Calculated properties

[PBEsol] CaTl2Br4 (C2/m): harmonic mean of the directional hole effective masses = 1.025 m_0, arithmetic mean of the Voigt and Reuss shear moduli = 7.72 GPa, E_VRH = 19.31 GPa, isotropic Poisson ratio (VRH) = 0.251, polycrystalline longitudinal sound velocity = 2.057 km s⁻¹
[PBEsol] SrMg6Au4 (P-6m2): density of electronic states g(E) within roughly 0.4 eV on either side of the Fermi level = 0.437 states/eV per atom
[PET-MAD-S 1.6 (machine-learned potential)] Y3Ru2Ge4 (C2/m): lowest ω_opt(Γ) (< 0 if imaginary) = 86.02 cm⁻¹
[r2SCAN] ordered Hf0.5Ti0.5V5 (C2/m): calculated E_gap = 0.00 eV
[HISS+SOC] ordered Mg0.25Cd0.5Hg0.25Te (Amm2), point defect Zn_Cd, 1 in 8: calculated largest gap near E_F = 1.196 eV, calculated occupied-unoccupied gap = 1.196 eV
[PBEsol] TiV2NiSi2(11-20) surface (R-3m), 5.5 Å film: density of electronic states g(E) within roughly 0.2 eV on either side of the Fermi level = 1.050 states/eV per atom, spin polarization P close to the Fermi level = 13.48 %, largest local spin magnetic moment μ_spin = 1.819 μ_B
[PBEsol+DMFT] TaFeGe (P-62m), point defect Al_Ge (next to 6 Fe and 3 Ta), 11.1% Al (remark: doubtful: the result may owe much to the strain of another method's geometry): largest long-lived d-shell local moment in the paramagnetic state = 1.312 μ_B, max. instantaneous d moment = 2.041 μ_B
[PBEsol] strontium metaniobate (C2/m), point defect Cl_O (site 1 of 3), 1 in 18: total spin moment m_s of the cell = 1 μ_B
[HISS] 15R-silicon carbide, point defect Mn_Si (site 2 of 5), 1 in 20: calculated occupied-unoccupied gap = 0.000 eV, total spin moment m_s of the cell = 3 μ_B, largest local spin magnetic moment μ_spin = 3.481 μ_B
[r2SCAN] TiHf2C2N (P3m1), point defect V_Ti^0, 24-atom cell: density of electronic states g(E) within roughly 0.4 eV on either side of the Fermi level = 0.211 states/eV per atom
[MACE-MPA-0 (machine-learned potential)] tiemannite (mercury selenide), point defect Sn_Hg, 1 in 16: substitutional energy = 0.10 eV
[r2SCAN] Cr12FeRu2 (I4/m) (remark: doubtful): E_form = 0.30 eV/atom
[HSE06] CaMgAgGaSe4 (I-4): transverse sound velocity v_t of the polycrystalline aggregate = 1.670 km s⁻¹, Debye temperature derived from elastic moduli = 185.2 K
[MS-B86bl] Ba3SnCl2(0 1 0) surface (Immm), 9.9 Å film (remark: doubtful: it includes the strain energy of another functional's geometry): surface energy per unit area = 0.26 J/m2
[HISS] CsNaTe(1 0 0) surface (P4/nmm), 13.1 Å film: CBM depth below vacuum = 1.70 eV
[MACE-MPA-0 (machine-learned potential)] Pt5Pd4(0 1 0) surface (Immm), 12.4 Å film: surface energy per unit area = 1.96 J/m2
[PBEsol] SrPdAgGe2 (I-4m2), point defect Ga_Ge, 1 in 10: density of electronic states g(E) within roughly 0.4 eV on either side of the Fermi level = 0.461 states/eV per atom
[optB88-vdW] TaW3S5Te3 (Pm): density of electronic states g(E) within roughly 0.4 eV on either side of the Fermi level = 0.381 states/eV per atom
[HISS] RuIn3(1 0 0) surface (Pnma), 7.3 Å film (remark: doubtful): work function = 4.07 eV
[r2SCAN] Sr3Cr2O8 (C2): unit-cell parameter a = 9.632 Å, cell parameter along the b axis = 5.556 Å, c = 7.442 Å, volumetric mass density = 4.569 g/cm³, mean NN distance = 1.872 Å, angle between the a and c axes of the conventional cell = 115.4 °
[r2SCAN] MgScZn3 (P21/m), point defect Mg_Zn^0 (3-fold site), 40-atom cell, from the pure elements: E_form = 0.92 eV
[PBEsol] YRhPdIn (F-43m), (110) surface, 7.0 Å film: work function = 3.79 eV
[vdW-DF-C09] RbGeF2Cl (P21/m), (010) surface, 9.0 Å film: calculated E_gap = 3.62 eV
[PBEsol] NiAs-type scandium monotelluride(11-20) surface, 10.1 Å film: surface energy per unit area = 0.85 J/m2